{"formula": "B5As3Sb2", "sg": "C2", "xc": "DFT-PBEsol", "remark": "without LO-TO splitting", "highest zone-center phonon frequency [cm⁻¹]": 671}
{"formula": "trigonal InSn2Te3", "sg": "P-3m1", "xc": "DFT (LDA)", "calculated band gap [eV]": 0.0}
{"formula": "(11-20) hexagonal Nb4NiInC2 surface", "sg": "P-6m2", "case": "7.8 Å slab", "xc": "r2SCAN+rVV10", "surface energy [J/m²]": 2.7}
{"formula": "(010) monoclinic Sr2HfPbO6 surface", "sg": "P2_1/c", "case": "5.9 Å slab", "xc": "vdW-DF-C09", "ionization potential [eV]": 4.9}